First-principles data

With DFT-PBEsol, we obtain for Cr3FeAl4 (P4/mmm) (remark: not the ground state) a second-order elastic constant C13 of 106.5 GPa, a second-order elastic constant C33 of 220.1 GPa, a second-order elastic constant C44 of 127.8 GPa, a largest atomic spin magnetic moment of 2.439 μ_B, a VRH Poisson's ratio of 0.231 and a longitudinal sound velocity vl (polycrystalline) of 7.202 km s⁻¹.
With r2SCAN+D3(BJ), we obtain for Hf2ZrS5Se (Cm) a formation enthalpy of -1.8 eV atom⁻¹.
With DFT-r2SCAN, we obtain for FeCo3Ga4 (P4/mmm) (remark: doubtful: the cells may be in different spin or electronic states, so their differences needn't come from the stated change; without LO-TO splitting) a highest phonon wavenumber at q = 0 (without LO–TO splitting) of 255 cm^-1.
Calculations on SnPtSSe3 (P3m1) with r2SCAN+D3(BJ) (remark: without LO-TO splitting) yield a highest phonon wavenumber at q = 0 (without LO–TO splitting) of 324 cm^-1.
With DFT-PBEsol, we obtain for MgNi2Al (P4/mmm) (uniaxially strained by +2.25% along [110]) a D(E) averaged from about 0.2 eV below to about 0.2 eV above EF of 0.539 states/eV per atom, a mean magnitude of the group velocity on the Fermi surface of 4.980 10⁵ m/s, a strain energy of 2.827 meV per atom and a uniaxial stress σ (positive in tension) of 3.472 GPa.
Calculations on Rb3ClI2 (P-3m1) (lattice parameters set to Cs3ClI2 values) with DFT-HSE06 yield a calculated Eg of 4.5 eV.
With DFT-r2SCAN, we obtain for HfPtNiZn (F-43m) ((111) biaxial strain, ε = -1%) a lattice parameter a of 6.207 angstrom, a density of 13.83 g/cm3, an avg. NN distance rNN of 2.666 angstrom, a minimum first-shell distance around Ni of 2.654 angstrom, a longest Ni bond length in the first coordination shell of 2.789 angstrom and a (111) out-of-plane strain of 1.250 %.
Calculations on Al4Te2SeS (R3m) with r2SCAN+D3(BJ) (remark: without LO-TO splitting) yield a highest phonon wavenumber at q = 0 (without LO–TO splitting) of 454 cm^-1.
With mBEEF, we obtain for Sr2BaPbS4 (P2/m) a calculated Eg of 3.0 eV.
With MS2, we obtain for BaMg2P2 (I4/mmm) a V/N of 24 A^3/atom.
Calculations on TiAl4 (I4/mmm) with DFT-PBEsol yield a D(E) averaged from about 0.2 eV below to about 0.2 eV above EF of 0.497 states/eV per atom.
With DFT-r2SCAN, we obtain for HfZrSi (Ima2) a D(E) averaged from about 0.2 eV below to about 0.2 eV above EF of 0.403 states/eV per atom.
With r2SCANh, we obtain for wurtzite cadmium(II) selenide (strained +1.12% in shear between [1-100] and [0001]) a calculated smallest direct gap of 1.626 eV. When unstrained CdSe (P63mc) is measured, the band gap is 1.7 eV (300 K).
Calculations on BaAu2O4 (I41/a) (uniaxially strained by +1.2% along [001]) with PBE0 yield a calculated Eg of 3.8 eV.
With PBEsol+DMFT, we obtain for ZrNb2Pt (P42/mmc) a calculated Eg of 0.0 eV.
With DFT-r2SCAN, we obtain for BaSiSe3 (C2/m) a calculated Eg of 2.6 eV.